ordered Ge0.25Si0.75(1 1 0) surface in No. 122, 7.8-Å-thick slab passivated with hydrogen by LDA → theoretical band gap 1.12 eV
ordered Hf0.75Ti0.25Au in No. 42 by r2SCAN (remark: doubtful: two programs disagree under PBEsol) → mean distance to the nearest neighbour 2.857 Å, lattice constant a 6.501 Å, lattice constant b 9.354 Å, lattice constant c 9.849 Å